We ran transition-state theory on optB88-vdW//r2SCAN+rVV10 on ethanol adsorbed on clean C54-TiSi2(001) surface (1.57 nm² supercell) (remark: not checked against measurements; the slab has a lower form) and found that its activation energy of non-dissociative desorption at 250 °C (Arrhenius) is 1.09 eV, its decadic logarithm of the molecular desorption rate constant in s⁻¹ at 150 °C is 3.2, its decadic logarithm of the molecular desorption rate constant in s⁻¹ at 250 °C is 5.7, its decadic logarithm of the molecular desorption rate constant in s⁻¹ at 350 °C is 7.4 and its decadic logarithm of the molecular desorption rate constant in s⁻¹ at 450 °C is 8.6.
When (cyclopentadienyl)tris(dimethylamido)hafnium adsorbed on a full inhibitor layer of benzotriazole (bound by benzotriazole + OH* → C6H4N3* + H2O; 2.1 per nm²), less one molecule per cell, on amorphous SiO2 with 4.1×10¹⁴ OH/cm² (1.45 nm² supercell) is calculated with transition-state theory on r2SCAN+rVV10 (remark: not checked against measurements; one patch of a glass that a learned potential made; the reference layer relaxed to a lower form; the slab has a lower form; with estimated vibrations), the activation energy of non-dissociative desorption at 250 °C (Arrhenius) is 0.85 eV, the log10 of the prefactor of molecular desorption in s⁻¹ at 250 °C is 19.1, the decadic logarithm of the molecular desorption rate constant in s⁻¹ at 150 °C is 9.0, the decadic logarithm of the molecular desorption rate constant in s⁻¹ at 250 °C is 10.9 and the decadic logarithm of the molecular desorption rate constant in s⁻¹ at 350 °C is 12.2.
When bis(ethylcyclopentadienyl)ruthenium adsorbed on amorphous Ta2O5 with 4.7 OH per nm² (1.27 nm² cell) is calculated with transition-state theory on optB88-vdW//r2SCAN+rVV10 (remark: not checked against measurements; one patch of a glass that a learned potential made; the slab has a lower form), the activation energy of non-dissociative desorption at 250 °C (Arrhenius) is 1.43 eV, the decadic logarithm of the molecular desorption rate constant in s⁻¹ at 150 °C is 0.7, the decadic logarithm of the molecular desorption rate constant in s⁻¹ at 250 °C is 4.0, the decadic logarithm of the molecular desorption rate constant in s⁻¹ at 350 °C is 6.2 and the decadic logarithm of the molecular desorption rate constant in s⁻¹ at 450 °C is 7.8.
We ran transition-state theory on r2SCAN+rVV10 on Mo(CO)6 adsorbed on a full inhibitor layer of hexanethiol (bound by HexSH → C6H13* + S* + ½ H2; 2.6 per nm²), less one molecule per cell, on Mo(110) (clean surface) (1.54 nm² supercell) (remark: not checked against measurements; the adsorbed molecule has taken so much charge that it has all but reacted; with estimated vibrations) and found that its activation energy of non-dissociative desorption at 250 °C (Arrhenius) is 5.04 eV, its log10 of the prefactor of molecular desorption in s⁻¹ at 250 °C is 20.5, its decadic logarithm of the molecular desorption rate constant in s⁻¹ at 150 °C is -39.5, its decadic logarithm of the molecular desorption rate constant in s⁻¹ at 250 °C is -28.0 and its decadic logarithm of the molecular desorption rate constant in s⁻¹ at 350 °C is -20.2.
We ran transition-state theory on optB88-vdW//r2SCAN+rVV10 on MoCl5 adsorbed on a full inhibitor layer of hexanethiol (bound by HexSH → C6H13S* + ½ H2; 5.6 per nm²), less one molecule per cell, on clean (100)-oriented TiN surface (1.78 nm² supercell) (remark: not checked against measurements; the adsorbed precursor is ionized, so this holds only at about one per cell; with estimated vibrations) and found that its activation energy of non-dissociative desorption at 400 °C (Arrhenius) is 1.10 eV, its decadic logarithm of the molecular desorption rate constant in s⁻¹ at 250 °C is 6.2, its decadic logarithm of the molecular desorption rate constant in s⁻¹ at 400 °C is 8.6 and its decadic logarithm of the molecular desorption rate constant in s⁻¹ at 550 °C is 10.1.
We ran transition-state theory on optB88-vdW//r2SCAN+rVV10 on MoO2Cl2 adsorbed on a full inhibitor layer of butanethiol (bound by BuSH → C4H9S* + ½ H2; 5.4 per nm²) on Pt(111) (clean surface) (1.67 nm² supercell) (remark: not checked against measurements; with estimated vibrations) and found that its activation energy of non-dissociative desorption at 400 °C (Arrhenius) is 0.55 eV, its decadic logarithm of the molecular desorption rate constant in s⁻¹ at 250 °C is 11.1, its decadic logarithm of the molecular desorption rate constant in s⁻¹ at 400 °C is 12.3 and its decadic logarithm of the molecular desorption rate constant in s⁻¹ at 550 °C is 13.0.
We ran transition-state theory on optB88-vdW//r2SCAN+rVV10 on tetrakis(ethylmethylamido)hafnium adsorbed on W(110) with a (2×1) overlayer of 0.5 ML O in threefold hollow sites (1.13 nm² supercell) (remark: not checked against measurements; crowded by its periodic images) and found that its activation energy of non-dissociative desorption at 250 °C (Arrhenius) is 2.33 eV, its decadic logarithm of the molecular desorption rate constant in s⁻¹ at 150 °C is -3.7, its decadic logarithm of the molecular desorption rate constant in s⁻¹ at 250 °C is 1.6, its decadic logarithm of the molecular desorption rate constant in s⁻¹ at 350 °C is 5.2 and its decadic logarithm of the molecular desorption rate constant in s⁻¹ at 450 °C is 7.8.
When SiH3Cl adsorbed on buckled-dimer p(2×2) phase of the clean (100) face of silicon (1.18 nm² supercell) is calculated with transition-state theory on rev-vdW-DF2//r2SCAN+rVV10 (remark: this method missed its lab check on desorption), the activation energy of non-dissociative desorption at 250 °C (Arrhenius) is 0.36 eV, the decadic logarithm of the molecular desorption rate constant in s⁻¹ at 150 °C is 10.9, the decadic logarithm of the molecular desorption rate constant in s⁻¹ at 250 °C is 11.8, the decadic logarithm of the molecular desorption rate constant in s⁻¹ at 350 °C is 12.3 and the decadic logarithm of the molecular desorption rate constant in s⁻¹ at 450 °C is 12.7.
We ran transition-state theory on r2SCAN+rVV10 on bis(ethylcyclopentadienyl)ruthenium adsorbed on a full inhibitor layer of bis(dimethylamino)dimethylsilane (bound by SiMe2(NMe2)2 → SiC6H17N2* + ½ H2; 1.9 per nm²) on Ru(0001) (clean surface) (1.57 nm² supercell) (remark: not checked against measurements; with estimated vibrations) and found that its activation energy of non-dissociative desorption at 250 °C (Arrhenius) is 0.68 eV, its log10 of the prefactor of molecular desorption in s⁻¹ at 250 °C is 18.2, its decadic logarithm of the molecular desorption rate constant in s⁻¹ at 150 °C is 10.2, its decadic logarithm of the molecular desorption rate constant in s⁻¹ at 250 °C is 11.7 and its decadic logarithm of the molecular desorption rate constant in s⁻¹ at 350 °C is 12.8.
We ran transition-state theory on r2SCAN+rVV10 on tetrakis(dimethylamido)zirconium adsorbed on a full inhibitor layer of acetylacetone (enol) (bound by Hacac → C5H7O2* + ½ H2; 2.7 per nm²), less one molecule per cell, on Cu(111) (clean surface) (1.48 nm² supercell) (remark: not checked against measurements; the inhibitors move aside, over an unknown barrier; with estimated vibrations) and found that its activation energy of non-dissociative desorption at 250 °C (Arrhenius) is 1.17 eV, its log10 of the prefactor of molecular desorption in s⁻¹ at 250 °C is 22.9, its decadic logarithm of the molecular desorption rate constant in s⁻¹ at 150 °C is 9.0 and its decadic logarithm of the molecular desorption rate constant in s⁻¹ at 250 °C is 11.6.
We ran transition-state theory on rev-vdW-DF2//r2SCAN+rVV10 on SiH3Cl adsorbed on amorphous Al2O3 with 7.2 OH per nm² (1.11 nm² cell) (remark: not checked against measurements; includes a surface proton's move; one patch of a glass that a learned potential made; the slab has a lower form) and found that its activation energy of non-dissociative desorption at 250 °C (Arrhenius) is 0.76 eV, its decadic logarithm of the molecular desorption rate constant in s⁻¹ at 150 °C is 7.9, its decadic logarithm of the molecular desorption rate constant in s⁻¹ at 250 °C is 9.7, its decadic logarithm of the molecular desorption rate constant in s⁻¹ at 350 °C is 10.9 and its decadic logarithm of the molecular desorption rate constant in s⁻¹ at 450 °C is 11.7.
When 3-hexyne adsorbed on NH2/NH3-terminated AlN(0001), with NH2 on 3/4 and NH3 on 1/4 of the topmost Al atoms (1.00 nm² supercell) is calculated with transition-state theory on r2SCAN+rVV10 (remark: not checked against measurements; the polar slab has an unscreened field), the activation energy of non-dissociative desorption at 250 °C (Arrhenius) is 0.44 eV, the log10 of the prefactor of molecular desorption in s⁻¹ at 250 °C is 16.7, the decadic logarithm of the molecular desorption rate constant in s⁻¹ at 150 °C is 11.5 and the decadic logarithm of the molecular desorption rate constant in s⁻¹ at 250 °C is 12.5.